DFT results

| compound | space group | case | functional | theoretical energy band gap [eV] |
|---|---|---|---|---|
| NaLi2Zr3Rh3Sn3 | Imm2 | at 3 GPa | HSE06 hybrid DFT | 1.78 |